compound & space group & system & theory & remark & result \\
\hline
Ba$_{2}$LaAlO$_{5}$ & #69 & (111) face & r²SCAN+rVV10 & the crystal distorts in a learned potential & IE (semilocal DFT) 4.36 eV; electron affinity E$_{ea}$ calculated with a semilocal XC functional 1.05 eV \\
ZrPtAu & P-4m2 & - & r2SCAN & - & magnetic moment per atom 0.00 μ_B/atom \\
BaAlGeN$_{3}$ & #26 & - & HSE06 & - & V/N 13.6 Å3/atom \\
zinc germanate (Zn$_{2}$GeO$_{4}$) & #148 & (3$\bar{1}$$\bar{2}$1) face & r2SCAN & - & surface energy γ 1.12 J m-2 \\
GaScBa$_{2}$Se$_{5}$ & #36 & - & r2SCAN & - & G-modulus 21 GPa; elastic modulus 54 GPa \\
Na$_{2}$Mo$_{2}$S$_{3}$ & #2 & - & HSE06 & - & calculated band-gap energy 1.93 eV \\
ZrNbC$_{2}$ & #194 & (11$\bar{2}$8) face & r2SCAN & - & workfunction 3.45 eV \\
BiMgZnO2(AsO4) & P21/m & - & r2SCAN & - & incompressibility 101 GPa \\
Nb3W2Si3C & P4/mmm & - & r²SCAN+rVV10 & - & ρ 9.56 g/cm3; energy above the convex hull of competing phases 420 meV per atom; cohesion energy 6.71 eV atom⁻¹; electronic density of states at the Fermi level N(E$_{F}$) 0.43 per eV per atom \\
Y6Ti21C26 & Fm-3m & - & r2SCAN & - & calculated band-gap energy 0.00 eV \\
Mg2SeS3 & P21 & - & the study of doping limits (r²SCAN+rVV10, against HSE06's band edges) & - & p-type pinning level E$_{pin}$ − E$_{VBM}$ 0.03 eV; n-type doping limit below the CBM 1.14 eV \\
Ca9Pt2O9 & I4/mmm & - & r2SCAN & the magnetic order is undecided & maximum local magnetic moment 0.63 Bohr magnetons; magnetization 0.07 T; magnitude of the spin polarisation P at the Fermi energy 66 %; energy gain of the FM state over the most stable alternative spin configuration 0.0 meV per magnetic atom \\
SrCdGeS$_{4}$ & #40 & (110) face, against: water & HSE06, as a correction to r²SCAN+rVV10 & - & ionization energy (HSE06) 6.85 eV; HSE06 electron affinity 3.51 eV \\
Ag5AlS4 & I-4 & - & r2SCAN & - & magnetic moment per atom 0.00 μ_B/atom \\
LaMgBePN$_{4}$ & #1 & - & HSE06 & - & V/N 11.4 Å3/atom \\
Li3V4B10F2 & R-3m & - & r2SCAN & - & incompressibility 171 GPa \\
Mo$_{2}$N$_{3}$ & #193 & (11$\bar{2}$3) face & r2SCAN & - & surface energy γ 1.80 J m-2 \\
GeV$_{2}$O$_{4}$ & #227 & - & r2SCAN & - & magnetic moment per atom 0.00 μ_B/atom \\
ordered MgSe$_{0.75}$S$_{0.25}$ & #121 & (103) face & r²SCAN+rVV10 & - & surface energy γ 0.81 J m-2 \\
Ba$_{3}$AlO$_{4}$F & #140 & - & HSE06 & - & calculated E$_{g}$ (direct) 5.51 eV \\
titanium monoxide (TiO) & #148 & - & r2SCAN & - & energy above the convex hull of competing phases 83 meV per atom; electronic density of states at the Fermi level N(E$_{F}$) 0.46 per eV per atom \\
Ba$_{3}$NiO$_{4}$ & #148 & - & r²SCAN+U+rVV10 & - & ρ 6.08 g/cm3; energy above the convex hull of competing phases 34 meV per atom \\
KV$_{6}$Si$_{8}$O$_{24}$ & #12 & (001) face & r2SCAN & - & workfunction 4.91 eV \\
MgSi$_{7}$P$_{2}$ & #119 & - & r2SCAN & - & ΔH$_{f}$ -0.16 eV atom⁻¹ \\